Formula & Symmetry & Method & m$_e$* (DOS) [mₑ] & CB effective density of states at 300 K [cm⁻³] & CB1–CB2 separation [eV] & Effective mass (holes) [mₑ] & Density of states effective mass of holes [mₑ] & Valence band effective density of states N$_v$ at 300 K [cm⁻³] \\
\hline
lithium zinc chloride (Li$_2$ZnCl$_4$) & Pnma & r²SCAN & 0.57 & 1.1e+19 & 0.48 & 3.1 & 4.1 & 2.1e+20 \\
Tl$_4$PbTe$_3$ & I4/mcm & r2SCAN+rVV10 & 0.13 & 1.2e+18 & 0.47 & 0.24 & 0.24 & 2.9e+18 \\